## vitreous MgAl2O4, reaction Al-O + H2O → Al-OH + H-O of one molecule with one Al-O bond, at one 1.78 Å bond picked as typical, with the attacked Al bonded to 4 O, and the leaving O to 3 Al at angles of 112° and 117° to the bond, at the transition state
r²SCAN+rVV10 results
remark: a learned potential made the glass; other bonds change too; the attacked bond doesn't fully break; a higher saddle may lie on the way
distance between the attacked Al and the leaving O: 1.93 Å
Al–O distance (attacked atom to the molecule's O): 2.08 Å
separation between the incoming molecule's O and the transferred H: 1.50 Å
distance d(O–H) between the leaving and transferred atoms: 1.01 Å

## amorphous Al3O3N, reaction Al-O + H2O → Al-OH + H-O of one molecule with one Al-O bond, at one 1.74 Å bond picked for a low transition state, with the attacked Al bonded to 3 O and 1 N, and the leaving O to 3 Al at angles of 117° and 126° to the bond, in the product
r²SCAN+rVV10 results
remark: a learned potential made the glass; other bonds change too; the attacked bond doesn't fully break
distance between the attacked Al and the leaving O: 1.91 Å
Al–O distance (attacked atom to the molecule's O): 1.91 Å
separation between the incoming molecule's O and the transferred H: 1.74 Å
distance d(O–H) between the leaving and transferred atoms: 0.98 Å